Calculated properties

Formula & Symmetry & Theory & Result \\
\hline
cubic potassium lead hexanitronickelate(II) (K₂PbNi(NO₂)₆) & Fm-3 & r2SCAN+U & electron density of states mass 6.0 m_e; effective density of conduction states at 300 K 3.7e+20 per cm³; distance to the next conduction band of its spin 0.00 eV; distance to the conduction bottom of the other spin 0.08 eV; hole mass 1.6 m_e; hole density of states mass 2.6 m_e \\
monoclinic Cu₄KMgO₁₃V₃ & P2₁/m & HSE06 & calculated band gap 3.3 eV \\
monoclinic NaO₈S₂Sc & C2/m & r2SCAN & volume 13 Å³ per atom \\
cubic BiFe₆Sc₁₂ & Im-3 & r2SCAN+SOC & spin magnetisation 0.22 T \\